Calculated properties

Pb4S3Te in Amm2, I_Te center, sublattice concentration 1/4
functional: HSE06
calculated max. energy gap near E_F: 0.511 eV
calculated energy gap between occupied and unoccupied states: 0.000 eV

Ba2SrSeO6 in Fm-3m, As_O center, sublattice concentration 1/24
functional: r2SCAN+D3(BJ)
calculated max. energy gap near E_F: 1.769 eV
calculated energy gap between occupied and unoccupied states: 0.000 eV